{"formula": "monoclinic HfO2", "sg": "P21/c", "case": "Sn on Hf's site next to a vacancy of O, on the O site with 3 Hf neighbours at a mean 2.08 Å, net spin 0 μB at charge +2 and 1 μB at charge +1, in a metastable form at charge +1", "xc": "HSE06", "remark": "one charge is never the lowest (negative U); such energies were too low in their lab check", "vertical photoluminescence energy for electron capture at charge +2 [eV]": 0.79, "Franck-Condon photoionization energy for electron release from charge +1 [eV]": 3.92}
{"formula": "beta-silicon nitride", "sg": "P6_3/m", "case": "native silicon interstitial, spin magnetic moments of 0 and 1 μB in charge states +2 and +1, respectively", "xc": "HISS", "remark": "such values missed their lab check", "vertical photoluminescence energy for electron capture at charge +2 [eV]": 3.20, "Franck-Condon photoionization energy for electron release from charge +1 [eV]": 4.83, "Eem for hole capture at q = +1 (vertical, if radiative) [eV]": 1.80, "optical ionization energy (vertical) for hole detrapping from charge +2 [eV]": 3.43}
{"formula": "monoclinic ZrO2", "sg": "P21/c", "case": "interstitial H, net spin 1 μB at charge 0 and 0 μB at charge -1, in a metastable form at charge 0", "xc": "HISS", "remark": "one charge is never the lowest (negative U); such values missed their lab check", "vertical photoluminescence energy for electron capture at charge 0 [eV]": 0.91, "Franck-Condon photoionization energy for electron release from charge -1 [eV]": 4.75}
{"formula": "diamond cubic silicon", "sg": "Fd-3m", "case": "calcium interstitial, spin magnetic moments of 0 and 1 μB in charge states +2 and +1, respectively", "xc": "HISS", "remark": "such values missed their lab check", "vertical photoluminescence energy for electron capture at charge +2 [eV]": 0.24, "Franck-Condon photoionization energy for electron release from charge +1 [eV]": 0.28, "Eem for hole capture at q = +1 (vertical, if radiative) [eV]": 1.13, "optical ionization energy (vertical) for hole detrapping from charge +2 [eV]": 1.18}
{"formula": "low quartz (silica)", "case": "copper interstitial, μ_tot(q = 0) = 1 μB, μ_tot(q = -1) = 0 μB, q = -1 in a metastable atomic configuration", "xc": "DD-r2SCAN", "remark": "one charge is never the lowest (negative U); such values missed their lab check", "vertical photoluminescence energy for electron capture at charge 0 [eV]": 1.10, "Franck-Condon photoionization energy for electron release from charge -1 [eV]": 4.41, "Eem for hole capture at q = -1 (vertical, if radiative) [eV]": 6.17, "optical ionization energy (vertical) for hole detrapping from charge 0 [eV]": 9.48}
{"formula": "4H-silicon carbide", "sg": "P6_3mc", "case": "substitutional aluminum on the silicon site, Si_h site, net magnetic moment 1 μB when the charge is 0 and 0 μB when it is -1", "xc": "DD-r2SCAN", "remark": "such values missed their lab check", "vertical photoluminescence energy for electron capture at charge 0 [eV]": 3.00, "optical ionization energy (vertical) for hole detrapping from charge 0 [eV]": 0.51}
{"formula": "InGaZnO4", "sg": "P2/m", "case": "Zn on Ga's site, with its cations ordered, net spin 2 μB at charge +1 and 1 μB at charge 0, in a metastable form at charge +1", "xc": "r2SCAN", "remark": "one charge would lose its carrier to a band; depends on the cell's size; such energies were too low in their lab check", "vertical photoluminescence energy for electron capture at charge +1 [eV]": 1.61, "optical ionization energy (vertical) for hole detrapping from charge +1 [eV]": 0.19}